Computed values

According to PBEsol ΔSCF on r²SCAN+rVV10 geometries, a surface Zn atom (bonded to 4 O; 1.8 Å below the adsorbate-free surface's top heavy atom) beside intact adsorbed RuCp2 on pristine surface of amorphous InGaZnO4 (coverage 0.86 per nm²) (remark: its lab check passed, but had no case like this; one small patch, and a learned potential made the glass; a bond of the surface opens) has a Zn 2p3/2 binding energy shift relative to the substrate peak of 0.33 eV.